Calculations on a neutral Cu antisite on the Pt site (Cu_Pt) (next to 2 Cu and 10 Pt) in tetragonal Pt8Cu (I4/mmm) (27-atom supercell, Pt-rich conditions) with HSE (remark: doubtful: it includes the strain energy of another functional's geometry) yield a defect formation energy of 0.46 eV.
Calculations on a neutral H interstitial in BeCd3S2Te2 (R3m) (32-atom cell, from the pure elements) with r²SCAN (remark: doubtful) yield a defect formation energy of 2.01 eV.
Calculations on a neutral Cl vacancy (2-fold site) in a sheet of LiZnCl3 (40-atom cell, from the pure elements) with r²SCAN yield a defect formation energy of 3.91 eV.
Calculations on a neutral Ag vacancy in ZrNi4Ag (F-43m) (24-atom cell, from the pure elements) with GGA-PBEsol yield a defect formation energy of 1.92 eV.
Calculations on a neutral vacancy on the Bi sublattice (V_Bi) in tetragonal Sr4Bi2Sb (I-42d) (28-atom cell, chemical potentials of the pure elements) with r²SCAN yield a defect formation energy of 0.56 eV.
With rVV10, we obtain for a neutral vacancy on the S sublattice (V_S) (site 5 of 5) in monoclinic ordered NbWS2.5Se1.5 (Cm) (24-atom cell, chemical potentials of the pure elements) a defect formation energy of 2.59 eV.
With LDA, we obtain for a neutral native Se interstitial (Se_i) in orthorhombic Ta3MoS6Se2 (Imm2) (24-atom cell, chemical potentials of the pure elements) (remark: doubtful: it includes the strain energy of another functional's geometry) a defect formation energy of 1.44 eV.
Calculations on a neutral Ag interstitial in Au3Ag2In3 (C2/m) (24-atom cell, from the pure elements) with SevenNet-0 (machine-learned potential) (remark: doubtful: the cell, or its vacuum, may be too small for this result) yield a defect formation energy of 0.57 eV.
Calculations on a neutral vacancy on the vanadium sublattice (v_V) (next to 8 Pd and 4 V) in monoclinic V5Pd7 (C2/m) (36-atom supercell, V-rich conditions) with r²SCAN (remark: doubtful) yield a defect formation energy of 0.45 eV.
With PET-MAD-S 1.6 (machine-learned potential), we obtain for a neutral Se antisite on the Pb site (Se_Pb) (next to 4 Se and 2 Te) in orthorhombic ordered PbSe0.75Te0.25 (Cmmm) (32-atom cell, chemical potentials of the pure elements) a defect formation energy of 2.12 eV.
Calculations on a neutral vacancy on the Nb sublattice (V_Nb) in cubic NbIrNi4 (F-43m) (24-atom cell, chemical potentials of the pure elements) with GGA-PBEsol yield a defect formation energy of 5.49 eV.
Calculations on a neutral Se vacancy (site 3 of 3) in Cd2Hg2SSe3 (Pm) (32-atom cell, from the pure elements) with LDA (remark: doubtful: it includes the strain energy of another functional's geometry) yield a defect formation energy of 2.35 eV.
With HSE, we obtain for a neutral Si vacancy (site 8 of 11) in Ge4Si11C (Pm) (32-atom cell, from the pure elements) (remark: doubtful: it includes the strain energy of another functional's geometry) a defect formation energy of 3.34 eV.
With r2SCAN+rVV10, we obtain for a neutral vacancy on the Se sublattice (V_Se) (site 2 of 3) in monoclinic ordered W0.75Mo0.25Se0.75Te1.25 (Cm) (24-atom cell, chemical potentials of the pure elements) a defect formation energy of 3.50 eV.
Calculations on a neutral vacancy on the Zr sublattice (V_Zr) in tetragonal ordered Zr0.5Ti0.5CuSi2 (P4mm) (32-atom cell, chemical potentials of the pure elements) with HSE (remark: doubtful: it includes the strain energy of another functional's geometry) yield a defect formation energy of 4.92 eV.
With PET-OMat-S (machine-learned potential), we obtain for neutral C in an interstitial position (C_i) in tetragonal BaCo2B2 (I4/mmm) (25-atom cell, chemical potentials of the pure elements) a defect formation energy of 0.93 eV.